Calculations on the etch step (*O)2ZrF2 + HF(g) → (*O)ZrF3···*OH (HF adding across the Zr-O back bond; once the site has reacted with 1 HF; Zr in place of the reacting Si atom; the site also has a dative bond to *OH) on hydroxylated α-cristobalite SiO2(101) with 4.9 single silanols per nm² (A = 1.63 nm² per surface cell) with ωB97M-V//r2SCAN+rVV10 (remark: r2SCAN+rVV10 missed its lab check on barriers) yield a reaction barrier with respect to the adsorbed reactant of 0.25 eV, a transition state energy with respect to the separated reactants of -0.36 eV and a barrier height for the reverse reaction of 0.37 eV.
With rev-vdW-DF2//r2SCAN+rVV10, we obtain for the etch step (*Ge)SiF3 + *Ge-F → *Ge + *Ge + SiF4(g) (SiF4 leaving, with a neighbour's F; once the site has reacted with 2 F2; Ge in place of three of the site's Si neighbours) on Si(100)-(2×1), with one F on each dimer atom (1.18 nm² cell) (remark: r2SCAN+rVV10 missed its lab check on barriers) an E_act of 0.50 eV and a reverse barrier from the adsorbed products of 1.25 eV.